Computed values

Within DFT (r2SCAN), amorphous indium tin oxide (In:Sn = 1:1 in atomic ratio) with interstitial hydrogen (remark: a learned potential made the glass; probably too shallow; leaves out levels buried in the valence band) is found to have a site-to-site spread (SD) of the occupied H Kohn-Sham eigenvalue, charge state -1 of 0.25 eV.